| Formula | Space group | System | Functional | Mean transverse strain [%] |
|---|---|---|---|---|
| PbSn₄S₅ | R-3m | +2.4% axial strain in the [0001] direction | DFT-PBEsol | -0.837 |
| Ba2AgAu4Sb3 | P-4m2 | +2.25% uniaxial strain along [110] | DFT-r2SCAN | -0.846 |
| NbRu₃ | I4/mmm | -2.4% axial strain in the [001] direction | DFT-r2SCAN | 0.900 |
| Sr₃BiO₆ | R-3 | +0.5% axial strain in the [0001] direction | DFT-r2SCAN | -0.098 |
| Sc₃Ga₂Al₂N₇ | R3m | +1.2% axial strain in the [11-20] direction | DFT-HSE06 | -0.253 |
| ScInAlN3 | P3m1 | -1.2% uniaxial strain along [0001] | DFT-r2SCAN | 0.409 |
| IrCu₄Ag | P3m1 | +1% axial strain in the [11-20] direction | DFT-r2SCAN | -0.382 |
| beta-dichromium nitride | - | -0.8% axial strain in the [0001] direction | DFT-r2SCAN | 0.315 |